Calculations on Th3SiS8 (space group I-42m, #121) with r²SCAN+rVV10 yield a V/N of 24 Å^3/atom.
Calculations on PbHfO4 (space group Cmmm, #65) with r²SCAN+rVV10 yield a V/N of 13 Å^3/atom.
Calculations on Ni3Pt2Be4 (space group I4/mmm, #139) with r2SCAN meta-GGA yield a V/N of 10 Å^3/atom.
With r2SCAN meta-GGA, we obtain for PdGa5Al3O14 (space group Cm) a V/N of 10 Å^3/atom.
Calculations on Ba6Sc2Ti4O17 (space group P63/mmc, #194) with HSE06 hybrid DFT yield a V/N of 15 Å^3/atom.
With r²SCAN+rVV10, we obtain for Rb2HI (space group R-3m, #166) a V/N of 37 Å^3/atom.
Calculations on BiMnSbSeS3 (space group Cmc21) with r²SCAN+rVV10 yield a V/N of 24 Å^3/atom.
Calculations on Tl2CeO3 (space group C2/m, #12) with r2SCAN meta-GGA yield a V/N of 19 Å^3/atom.
With r2SCAN meta-GGA, we obtain for Sr3Ni2In3 (space group C2/m, #12) a V/N of 27 Å^3/atom.
With r²SCAN+rVV10, we obtain for VAs (space group I41md) a V/N of 15 Å^3/atom.
Calculations on Si2O(BO3)2 (space group Cm) with r²SCAN+rVV10 yield a V/N of 16 Å^3/atom.
With HSE06 hybrid DFT, we obtain for YBi3O6 (space group R-3, #148) a V/N of 18 Å^3/atom.
Calculations on CuAl2PN4 (space group I-42m, #121) with r²SCAN+rVV10 yield a V/N of 10 Å^3/atom.
Calculations on Rb3VSe4 (space group I-43m) with r2SCAN meta-GGA yield a V/N of 35 Å^3/atom.
With r2SCAN meta-GGA, we obtain for Ni3InN (space group Pm-3m, #221) a V/N of 11 Å^3/atom.
With r2SCAN meta-GGA, we obtain for Cu2ZnMo2O8 (space group P21/c, #14) a V/N of 14 Å^3/atom.
Calculations on Ca4CdO5 (space group C2/m, #12) with HSEsol yield a V/N of 13 Å^3/atom.
With HSE06 hybrid DFT, we obtain for Ga2ZrSe4 (space group P3m1, #156) a V/N of 28 Å^3/atom.
Calculations on HfGe2O6 (space group Pbcn) with r2SCAN meta-GGA yield a V/N of 10 Å^3/atom.
With r2SCAN meta-GGA, we obtain for NaLi5Nb2Si8O24 (space group P1) a V/N of 11 Å^3/atom.
Calculations on Pd13Be11Ga2 (space group Cmmm, #65) with DFT (PBEsol) yield a V/N of 12 Å^3/atom.
Calculations on CaAcMgPI4 (space group P3m1, #156) with r2SCAN meta-GGA yield a V/N of 38 Å^3/atom.
With r²SCANh, we obtain for Ca7Ga16CrSe16S16 (space group P2, #3) a V/N of 24 Å^3/atom.
Calculations on CsBa6HfRu4O18 (space group P-3m1, #164) with r²SCAN+rVV10 yield a V/N of 16 Å^3/atom.